Computed values

Crystal  Space group  System  Method  Remark  Result
GaN  -  H$_{\mathrm{i}}$, overall spin moment 1 μB when the defect charge is 0, 0 μB when it is -1  DD-r²SCAN + one-dimensional multiphonon theory with HSE06 coupling  one charge is never the lowest (negative U); such values missed their lab check badly, and real capture can be far faster  direct multiphonon capture cross-section at 300 K (electron capture at charge 0) 3.8e-14 cm²
α-quartz SiO2  P3221  P on O's site, net spin 2 μB at charge +1 and 1 μB at charge 0  r²SCAN + one-dimensional multiphonon theory with HSE06 coupling  the spin is unsure; such values missed their lab check badly, and real capture can be far faster  direct multiphonon capture cross-section at 300 K (hole capture at charge 0) 1.6e-16 cm²
4H-SiC  -  Fe$_{\mathrm{i}}$, total magnetic moment 2 μB for q = +2 and 3 μB for q = +1, metastable configuration at q = +2  HISS + one-dimensional multiphonon theory with HSE06 coupling  a lower electronic state was found; from an extrapolated curve; such values missed their lab check badly, and real capture can be far faster  direct multiphonon capture cross-section at 300 K (hole capture at charge +1) 6.7e-18 cm²
ZnGaInO$_4$  P2/m  S$_{\mathrm{O}}$, ordered-cation cell, O site, neighbours 2 Ga + 2 Zn, d$_{avg}$ = 2.03 Å, M = 1 μB (q = +1), M = 0 μB (q = 0), metastable at q = 0  r²SCAN + one-dimensional multiphonon theory with HSE06 coupling  one charge is never the lowest (negative U); other routes probably dominate; depends on where the coupling is taken; such values missed their lab check badly, and real capture can be far faster  direct multiphonon capture cross-section at 300 K (electron capture at charge +1) 1.8e-19 cm²
monoclinic HfO$_2$  P2$_1$/c  Au$_{\mathrm{i}}$, overall spin moment 1 μB when the defect charge is 0, 0 μB when it is -1  HISS + one-dimensional multiphonon theory with HSE06 coupling  one charge is never the lowest (negative U); one vibration describes it poorly; depends on where the coupling is taken; such values missed their lab check badly, and real capture can be far faster  direct multiphonon capture cross-section at 300 K (electron capture at charge 0) 1.2e-17 cm²
beta-Si$_3$N$_4$  -  Si$_{\mathrm{N}}$, nitrogen site having 3 silicon neighbours, mean distance 1.73 Å, excess of spin-up over spin-down worth 1 μB at charge 0 and 0 μB at charge -1, charge -1 relaxed to a metastable form  HSE06 + one-dimensional multiphonon theory  one charge is never the lowest (negative U); depends on where the coupling is taken; such values missed their lab check badly, and real capture can be far faster  direct multiphonon capture cross-section at 300 K (electron capture at charge 0) 6.6e-19 cm²; direct multiphonon capture cross-section at 150 K (electron capture at charge 0) 7.4e-19 cm²; direct multiphonon capture cross-section at 450 K (electron capture at charge 0) 8.1e-19 cm²; direct multiphonon capture coefficient at 300 K (electron capture at charge 0) 9.1e-12 cm³/s; activation energy of the capture cross-section near 300 K (electron capture at charge 0) 0.01 eV
Si  -  N$_{\mathrm{i}}$, overall spin moment 0 μB when the defect charge is +1, 1 μB when it is 0  HSE06 + one-dimensional multiphonon theory  such values missed their lab check badly, and real capture can be far faster  direct multiphonon capture cross-section at 300 K (hole capture at charge 0) 8e-19 cm²; direct multiphonon capture cross-section at 150 K (hole capture at charge 0) 1.1e-19 cm²; direct multiphonon capture cross-section at 450 K (hole capture at charge 0) 3.1e-18 cm²; direct multiphonon capture coefficient at 300 K (hole capture at charge 0) 1.2e-11 cm³/s; activation energy of the capture cross-section near 300 K (hole capture at charge 0) 0.09 eV
alpha-Al$_2$O$_3$  -  P$_{\mathrm{O}}$, overall spin moment 0 μB when the defect charge is +1, 1 μB when it is 0  HISS + one-dimensional multiphonon theory with HSE06 coupling  a lower electronic state was found; one vibration describes it poorly; other routes probably dominate; such values missed their lab check badly, and real capture can be far faster  direct multiphonon capture cross-section at 300 K (electron capture at charge +1) 7.8e-18 cm²
β-Ga2O3  C2/m  Ni on Ga's site, on the Ga site with 6 O neighbours at a mean 2.00 Å, net spin 1 μB at charge 0 and 2 μB at charge -1  DD-r²SCAN + one-dimensional multiphonon theory with HSE06 coupling  depends on where the coupling is taken; such values missed their lab check badly, and real capture can be far faster  direct multiphonon capture cross-section at 300 K (electron capture at charge 0) 1.6e-24 cm²